Computed values

formula, symmetry, case, theory, remark, electron band mass [m_e]
Al3As2P, Cmc21, -, revPBE, doubtful, 0.33
Pt3Se2S4, -, sheet, DFT-PBE, doubtful, 0.37
Re3Te2Se2Br, P-1, -, DFT-PBE, -, 1.05
ordered Li2S0.5Se0.5, R-3m, -, PBE+D4, -, 0.43
PtS2Se2Sn, P2/m, -, r2SCAN+D3(BJ), -, 0.57
Al5PAs4, I-4, -, DFT-PBE, doubtful, 0.32
Lu2O2S, Ima2, -, DFT-PBEsol, -, 0.45
ordered Mg0.5Cd0.5S0.5Te0.125Se0.375, Imm2, -, DFT-PBEsol, -, 0.16
ordered Ba0.5Ca0.5Cu2O2, I-4m2, -, DFT-PBE, -, 0.66
C2Li4OS5, P1, -, DFT-PBEsol, doubtful, 2.73
ordered Ga0.5Al0.5As0.5Sb0.5, Cm, -, DFT (LDA), -, 0.04
ordered Mg0.625Zn0.375Se0.75Te0.25, P1, -, DFT (LDA), -, 0.15
BiTeI, P3m1, "sheet, 1 layer", PBEsol+D3(BJ), -, 0.19
2H-molybdenum ditelluride, P63/mmc, "two-dimensional crystal, 1 layer", DFT (LDA), -, 0.57
ordered Hf0.5Zr0.5O2, I41/a, -, optB88-vdW, -, 0.84
O14SnTi3Y4, R-3m, -, DFT (LDA), -, 1.54
AlAs2BInP, C2221, -, DFT (r2SCAN), -, 0.16
Ba2ZrPbO6, P4/mmm, -, mBJ, -, 0.23
AlInO3, Cm, -, revPBE, -, 0.25
ordered InTe0.5Se0.5, R3m, "two-dimensional crystal, 2 layers", LDA (VWN), -, 0.13
CaCdI4, P2/m, "two-dimensional crystal, 4 layers", PBE+D3(BJ), -, 0.46
3R-tungsten disulfide, R3m, "two-dimensional crystal, 2 layers", PBEsol+D3(BJ)-ATM+SOC, -, 0.57
WSSe, P-3m1, "sheet, 4 layers", WC, -, 0.54
Zn2GaAl2InO8, C2/m, -, DFT-PBE, -, 0.26
Mg3CdO4, P-43m, -, RPBE, -, 0.29
Cs2H6Mn, Fm-3m, -, revPBE, -, 3.19
ordered Ge0.5Sn0.25Si0.25O2, Pm, -, DFT-PBE, -, 0.25
SiGe5N8, R-3m, -, DFT-PBEsol, -, 0.40
AgAuHg2Te2I2, Pmc21, -, DFT-PBEsol, -, 0.18
Cs2PbCdBr5Cl, Pmmm, -, DFT (r2SCAN), -, 0.35
ordered GeSe0.25S0.75, Pm, -, rev-vdW-DF2, -, 0.26
ordered Sn0.75Si0.25C, P-43m, -, DFT-PBEsol, -, 0.72